DFT results

ωB97M(2)//PBE0-D3(BJ) run on gas-phase reaction Zr(NiPr2)4 → Zr(NHiPr)(NiPr2)3 + propene (remark: not checked against measurements) finished: enthalpy change of the reaction at 298 K = 32.0 kJ mol⁻¹
r2SCAN+rVV10 run on wurtzite AlN doped with 16.7% Y on the cation sites, (0001) film with εxx = εyy = -2% in the film plane, one Al40Y8N48 SQS supercell, all dipoles reversed together via the layered hexagonal structure (remark: not checked against measurements) finished: barrier height for polarization switching = 535.0 meV per formula unit, energy of the switched state relative to the initial state, with the dopant sites unchanged = 7.5 meV per formula unit
r2SCAN run on hexagonal pentatitanium trisilicide (Ti5Si3) (#193), vacancy-mediated silver diffusion, substitutional on the Ti site, paired with V_Ti (remark: not checked against measurements; activation energies built on it missed their lab check) finished: Em along [001] = 2.80 eV, upper bound on the migration barrier for three-dimensional diffusion = 3.22 eV, highest saddle-point energy for solute jumps, relative to the most stable solute–vacancy pair = 1.35 eV
harmonic transition-state theory on RPBE//rev-vdW-DF2 run on the reaction AlCpI* → Al(Cp)* + I* on Al/Ir-terminated IrAl(110) (remark: the saddle has no imaginary mode on a rigid slab; close to its periodic image, so may depend on the cell's size) finished: lg(k_fwd/s⁻¹) at 200 °C = 2.0, lg(k_fwd/s⁻¹) at 300 °C = 3.8, lg(k_fwd/s⁻¹) at 400 °C = 5.0, log10 of the reverse reaction rate per site in s⁻¹ at unit coverages and 300 °C = -2.1
r2SCAN-D4//ωB97X-D3(BJ) run on gaseous MoCpMe2⁻, triplet, anion of: (cyclopentadienyl)dimethylmolybdenum (remark: a ground state's spin is unsure) finished: electronic spin-state splitting E_quintet − E_triplet = -0.01 eV
optB88-vdW//r2SCAN+rVV10 run on bare ruthenium(0001), reaction HfCl4 → HfCl3* + Cl* at a full inhibitor layer of 1-hexyne (bound by BuCCH → C6H9* + ½ H2; 6.3 per nm²), surface cell area 1.57 nm² (remark: not checked against measurements; from a constrained structure, not a true saddle; the inhibitors move aside, over an unknown barrier) finished: transition-state energy relative to the separated reactants = 6.04 eV, energy barrier with respect to the adsorbed state = 6.49 eV, ΔETS = ETS(with inhibitor) − ETS(without inhibitor), best site on each surface = 8.28 eV
r2SCAN run on monoclinic IGZO (InGaZnO4) (#10), zinc vacancy defect complexed with a hafnium substitutional on indium, chemically ordered cations, lowest-energy relaxed structure in each charge state (remark: not checked against measurements) finished: minimum principal component of the elastic dipole tensor, charge state -1, Fermi level at the valence band maximum (positive for expansion) = -7.4 eV, middle of the three eigenvalues of the elastic dipole P, charge state q = -1, Fermi level pinned at the VBM, P > 0 for expansion = -1.9 eV, highest elastic dipole principal value for the defect with charge -1, Fermi level at the top of the valence band (expansion positive) = 0.9 eV
ωB97M-V with measured sublimation enthalpies and rev-vdW-DF2's formation energy of the solid run on the reaction NbCl5(g) + 9/2 SiH3CH3(g) → NbSi2(s) + 5/2 SiCl2(g) + 27/4 H2(g) + 9/2 CH3(g) (remark: this method missed its lab check) finished: ΔH_rxn(298 K) = 9.49 eV
ωB97M-V//r2SCAN+rVV10 with a CCSD(T) cluster correction run on otherwise H-terminated 1 ML Ge on Si(001)-(2×1), reaction GeH2* → Ge* + H2(g) (elimination from an adsorbed fragment; the group's H leaves with one of its own H atoms) bridging neighbouring atoms of two dimers in one row (Ge and Ge), 2.36 nm² supercell (remark: not checked against measurements) finished: reaction energy including product desorption = 0.61 eV, reaction energy with products still adsorbed = 0.58 eV, energy required to desorb the gaseous product = 0.03 eV
PBEsol run on polar orthorhombic (Pca21) ZrO2 with La on 3.12% of the cation sites and Cl on 1.56% of the anion sites, stress-free, one quasi-random Zr31LaO63Cl cell, single domain, axis 1 the long one and 3 along the polarization as counted from fluorite (remark: not checked against measurements) finished: d33 piezoelectric coefficient = -2.6 pm/V, d31 piezoelectric coefficient = -3.0 pm/V, d32 piezoelectric coefficient = -3.1 pm/V, d15 piezoelectric coefficient = -3.6 pm/V, d24 piezoelectric coefficient = 9.1 pm/V, effective thin-film piezoelectric constant d33,f, clamped in plane, along c = -4.55 pm/V
rev-vdW-DF2 on r2SCAN+rVV10 geometries run on densified amorphous SiO2, one Cl2 molecule, at one cell's lowest site, centred 2.48 Å from the nearest atom of the undisturbed glass, closest contact Cl to O 2.78 Å (remark: not checked against measurements; the glass is a bond-switching model; for the intact gas, which may also react with the glass) finished: energy of solution from the gas phase (negative if energetically favourable) = 0.47 eV
HISS run on O vacancy with added 2 H near the interface of HfO2 on Si(001), 0.3 Å into the amorphous HfO2 from interface 1, the upper (001) face of Si against HfO2 (remark: one site in one model; the defect moves or rebonds away from this site; a nearby site is lower; the passivant doesn't stay bonded at the defect; its depth differs with its charge; not checked against measurements) finished: binding energy (positive if bound) relative to 2 free H atoms (Fermi level at the VBM of Si) = 6.57 eV, binding energy (positive if bound) relative to 2 free H atoms (Fermi level at mid-gap of Si) = 5.15 eV